Calculated properties

When TiFe3CoAu in R3m, #160 is calculated with PBEsol (remark: doubtful), the enthalpy of mixing ΔH_mix from the F-43m end members TiCo4Au and TiFe4Au is -22.92 meV atom⁻¹, the Poisson's ratio (Voigt–Reuss–Hill average) is 0.281, the aggregate compressional wave velocity V_P is 5.648 km/s, the v_t (polycrystal) is 3.117 km/s and the Debye temperature derived from elastic moduli is 447.1 K.